First-principles data

PET-OMAD-S (machine-learned potential) predicts that Al3BPAsSb2 [Amm2] has a volume of 22.4 Å³ per atom. PET-MAD-S 1.6 (machine-learned potential) gives BaMgTe2 [R-3m] an energy of formation of -1.54 eV per atom.